First-principles data

Q: What does DFT-r2SCAN give for Br2 K1 O4 Sb3 in Amm2, No. 38?
A: The crystal density is 5.32 g/cm³, the decomposition energy (negative if stable) is 51 meV per atom and the crystal binding energy relative to isolated atoms is 3.63 eV atom⁻¹.

Q: What does DFT-PBEsol give for Ga1 La3 N1 in Pm-3m, No. 221?
A: The atomic volume is 24.9 Å³ per atom.

Task: estimate the r2SCAN+D4 result for mercuric sulfate in Pmn21, No. 31.
Answer: lowest optical phonon frequency 42 1/cm, max. Gamma-point phonon frequency (incl. LO/TO splitting) 1192 1/cm, combined spectral width of the hyperbolic regions 263 1/cm and frequency of the softest polar mode 42 1/cm

Q: What does DFT-r2SCAN give for Cl6 Li2 Si1 in Fm-3m, No. 225?
A: The theoretical energy band gap is 3.27 eV.

Q: What does DFT-r2SCAN give for K2NiF4-type rubidium tetrafluorozincate in I4/mmm, No. 139?
A: The net magnetic moment μ is 0.00 Bohr magnetons per atom.

Task: estimate the DFT-r2SCAN result for calcium phosphide in C2/m, No. 12.
Answer: net magnetic moment μ 0.00 Bohr magnetons per atom

Task: estimate the DFT-r2SCAN result for Ca3 La2 Pd2 in C2/c, No. 15.
Answer: formation enthalpy -0.46 eV atom⁻¹

Q: What does DFT-HSE06 give for hydrogen peroxide in P41212, No. 92?
A: The theoretical smallest direct band-gap energy E_g,dir is 7.32 eV, the crystal density is 1.60 g/cm³ and the decomposition energy (negative if stable) is 289 meV per atom.
In experiments on it, the density is 1.6434 g/cm³ (solid, 268.7 K).